Computed values

Formula; Case; Functional; Remark; Shortest bond length Ru-Ru [Å]; Longest bond length Ru-Ru [Å]; Bond length Ru-S (to the adsorbate) [Å]
bare (0001)-oriented ruthenium surface; "surface Ru atom (bonded to 9 Ru, and to S of the adsorbate; 0.1 Å above the adsorbate-free surface's top heavy atom; one of 2 alike) beside reacted SF4 (split into F3S (on Ru) and F (on Ru)), at a coverage of 0.99/nm²"; r2SCAN+rVV10; other products may be lower; 2.62; 2.76; 2.20